Simulation summary

CmO2(111) surface (Fm-3m, No. 225), 9.3 Å thick by LDA+U → magnetic moment per atom 2.0 μB per atom
Ta2Mo (I4/mmm), neutral H interstitial, 27-atom cell, Ta-rich by GGA-PBEsol → E_form -0.4 eV
ZrCo3Ni3Ge6 (P31m), neutral Co vacancy, 39-atom cell, from the pure elements by GGA-PBEsol → E_form 1.0 eV
ZnAu2Sc(110) surface (Fm-3m, No. 225), 6.9 Å thick by r2SCAN+D3(BJ)-ATM → γ_surf 1.3 J/m²
Mg2InBi (Pmmn) by vdW-DF3-opt1 (remark: doubtful: it includes the strain energy of another functional's geometry) → formation energy per atom -0.1 eV per atom
Hg6TeSSe4 (Cm, No. 8) by PET-OMAD-S (machine-learned potential) → bulk modulus 49 GPa
Al2CuTi (R-3m, No. 166), Zn_{Cu} defect (next to 6 Cu and 6 Ti), on 1 of 8 sublattice sites by PET-OMat-S (machine-learned potential) → substitution energy -0.3 eV
Mg2GeSiN4 (Pmn2_1, No. 31), In_{Si} defect, on 1 of 4 sublattice sites by CAM-B3LYP → net spin magnetization integrated over the cell 1 μ_B, largest local spin magnetic moment μ_spin 0.640 μ_B
Sn3Pb2CdTe5S (P1, No. 1) by GGA-PBEsol → atomic volume 30 Å³ per atom
W3Se2Te4 (P3m1, No. 156) by DD-RSH-CAM → computed largest energy gap near the Fermi level 0.580 eV, computed energy gap between occupied and unoccupied states 0.580 eV
WIrO4 (I4_1md, No. 109) by vdW-DF-cx → mean density of states in a window of roughly ±0.4 eV centred on E_F 0.468 states/eV per atom
Au4V (Fmmm, No. 69), v_{Au}^0 defect (next to 12 Au), 30-atom simulation cell, V-rich chemical potentials by GGA-PBEsol → E_form 0.7 eV
Cd5S3Se2 (Immm), (100) surface, 3.9 Å film by r²SCAN → γ_surf 0.4 J/m²
SiC3N4 (Pm) by HSE → ρ 3.385 g/cm3, ⟨d_NN⟩ 1.484 Å, cell length a 4.118 Å, length of lattice vector b 2.479 Å, unit-cell parameter c 5.773 Å, ∠(a, c) of the conventional cell 90.34 degrees
CrInS3 (Cmc2_1, No. 36), two-dimensional (2D) nanosheet, 2-layer by HSE12s → computed energy band gap 2.1 eV
K2IrBr6 (potassium hexabromoiridate) (C2/m, No. 12), (001) surface plane, 5.9 Å thick by PBEsol+SOC → mean density of states in a window of roughly ±0.2 eV centred on E_F 0.506 states/eV per atom, largest local spin magnetic moment μ_spin 0.140 μ_B, highest atom-resolved orbital moment m_L in absolute value 0.209 μ_B